First-principles data

formula & symmetry & case & theory & calculated min. direct gap [eV] \\
\hline
rhombohedral Na3InCl6 & No. 146 & external pressure of 3 GPa & DFT-LDA & 3.610 \\